First-principles data

Q: What does r2SCAN+U give for Pb<sub>4</sub>Fe<sub>2</sub>O<sub>7</sub> (C2/m)?
A: The crystal density is 8.58 g cm⁻³ and the formation energy ΔE<sub>cp</sub> relative to the most competing phases is 95 meV per atom.